Simulation summary

MgCu2SnSeTe3 in Cm | DFT-HSE06 | m_e* 0.12 m0
SnC7 in P-43m, no. 215 | AM05+SOC (remark: doubtful) | m_e* 0.48 m0
InGe2NbO8 in I-4m2, no. 119 | DFT (LDA) | m_e* 1.20 m0
Mg6ZnO7 in I4/mmm, no. 139 | DFT (LDA) | m_e* 0.41 m0